Computed values

formula  space group  case  theory  remark  formation enthalpy [eV per atom]  experimental value
GeTiO3  I4/m  -  r2SCAN  -  -2.4  -
hafnium indium germanide (Hf2InGe)  P4/mmm  -  PET-OMat-S (machine-learned potential)  -  -0.3  -
Ni3AgCu4In4 intermetallic  P3m1  -  PBEsol  -  0.0  -
SrAu2 intermetallic  P6/mmm  -  LAK  -  -0.9  -
cadmium scandium sulfide (CdSc2S4)  R-3m  -  r2SCAN+D3(BJ)  -  -1.8  -
Ga3BP4  I-42m  Fmm2 order  PBEsol  -  -0.3  -
Pt3BiSb2  Cmcm  -  HSE06  -  -0.5  -
bismuth cesium selenide (BiCsSe2)  R-3m  -  PBEsol  -  -0.8  -
Cu5Al6 intermetallic  Immm  -  r2SCAN+rVV10  -  -0.2  -
Ni5Bi3In4 intermetallic  P3m1  -  PBEsol  -  0.1  -
mercury magnesium telluride (Hg3Mg2Te5)  R-3m  -  SG4  doubtful: it includes the strain energy of another functional's geometry  -0.3  -
sodium manganese tin telluride (Na2MnSnTe4)  P-4  -  PBEsol  -  -0.4  -
Ti2NbCo3 intermetallic  Amm2  -  r2SCAN  doubtful: it includes the strain energy of another functional's geometry  0.1  -
C11b Zr2Pd  -  -  r2SCAN  -  -0.5  -
Cr2N (chromium heminitride)  Pbcn  -  PET-OMat-S (machine-learned potential)  -  -0.4  Cr2N (P-31m): formation enthalpy -30 kcal/mol (298.15 K)
silver sodium chloride (AgNa4Cl5)  Immm  -  r2SCAN+rVV10  doubtful: it includes the strain energy of another functional's geometry  -1.8  -
strontium niobium titanium oxide (Sr3Nb2TiO9)  P-3m1  -  HSE06  -  -3.0  -
magnesium gold antimonide (Mg4Au3Sb)  I4/mmm  -  HSE06  -  -0.5  -
C12H10Cl2CdN2O4  P-1  -  vdW-DF-cx  doubtful: it includes the strain energy of another functional's geometry  -0.4  -
Sc4Sb2GeP  P-3m1  -  MACE-MPA-0 (machine-learned potential)  -  -1.0  -
IrNi4CuAl4 intermetallic  Cm  -  PET-OMat-S (machine-learned potential)  -  -0.6  -
strontium silver sulfide (SrAg2S2)  P-3m1  -  LDA  doubtful: it includes the strain energy of another functional's geometry  -1.0  -
PbGeTeO6  P-6c2  -  MACE-MPA-0 (machine-learned potential)  -  -1.5  -
Ti2Co4AgIr intermetallic  P4/mmm  -  MACE-MPA-0 (machine-learned potential)  -  -0.2  -
scandium antimonide (Sc2Sb)  P4/nmm  -  HSE06  doubtful: it includes the strain energy of another functional's geometry  -0.9  -
cesium sodium vanadium selenide (CsNa2VSe4)  I-42m  -  AM05  -  -1.0  -
C7H7IO4  P-1  -  SevenNet-0+D3(BJ) (machine-learned potential)  doubtful: it relaxed to a cell whose proportions differ from the given one's by over 8%  -0.6  -
Mo4IrPt2Ni intermetallic  Amm2  -  TM  doubtful: it includes the strain energy of another functional's geometry  -0.1  -
Nb4GaC2P  P-6m2  -  MACE-MPA-0 (machine-learned potential)  -  -0.7  -
HfTaS2Se2  C2/m  -  LDA  doubtful: it includes the strain energy of another functional's geometry  -1.2  -
lithium bismuth selenide (Li3BiSe4)  Cmmm  -  HSE06  doubtful: it includes the strain energy of another functional's geometry  -0.7  -
Hf15Ru  Pm-3m  -  PET-OMat-S (machine-learned potential)  -  0.0  -